Simulation summary

1. Al (Fm-3m), under a constant hydrostatic pressure of 8 GPa, in tension along [100], other stresses relaxed, stress and strain counted from the hydrostatic state: GGA-PBEsol true stress at 15% tensile strain 13.3 GPa
2. CoSi2 (Fm-3m), fluorite-type structure, under a constant hydrostatic pressure of 4 GPa, in tension along [100], other stresses relaxed, stress and strain counted from the hydrostatic state: RPBE true stress at 1% tensile strain 1.21 GPa, true stress at 2.5% tensile strain 2.83 GPa, true stress at 5% tensile strain 5.28 GPa, true stress at 7.5% tensile strain 7.56 GPa, true stress at 10% tensile strain 9.71 GPa, true stress at 12.5% tensile strain 11.6 GPa
3. rhodium (Fm-3m), relaxed [100] tensile loading at a fixed hydrostatic pressure of −2 GPa, stress and strain measured from equilibrium at that pressure: GGA-PBEsol true stress at 1% tensile strain 3.36 GPa, true stress at 2.5% tensile strain 8.23 GPa, true stress at 5% tensile strain 15.7 GPa, true stress at 7.5% tensile strain 22.2 GPa, true stress at 10% tensile strain 27.5 GPa
4. iridium (Fm-3m), under uniaxial strain perpendicular to (111), in-plane lattice parameters fixed: r²SCAN (remark: past the first instability in r2SCAN) true stress at 9% tensile strain 44.0 GPa, true stress at 12% tensile strain 50.3 GPa, true stress at 15% tensile strain 53.2 GPa, true stress at 18% tensile strain 53.7 GPa, true stress at 21% tensile strain 52.9 GPa, true stress at 24% tensile strain 51.1 GPa